Simulation summary

[r²SCAN] Rb in Fddd: plasma frequency ω_p = 3.70 eV, rms electron group velocity at E_F = 7.55 ×10⁵ m/s, λ × ρ_0 = 27.7 ×10⁻¹⁶ Ω m², lowest Drude plasma frequency = 3.65 eV, largest principal value of ω_p = 3.73 eV, ρ × λ (best axis) = 27.3 ×10⁻¹⁶ Ω m² [observed: Rb (Im-3m): plasma energy 3.65 eV (from optical plasma edge, core polarisation neglected)]